GGA-PBEsol run on AlGa3N2As2 in Fmm2 finished: ΔE_mix vs. P-4m2 Ga2NAs and P-4m2 Al2NAs = -1.762 meV/atom
SevenNet-0 (machine-learned potential) run on AlGaNAs in Pmm2 finished: ΔE_mix vs. P-4m2 Ga2NAs and P-4m2 Al2NAs = -21.92 meV/atom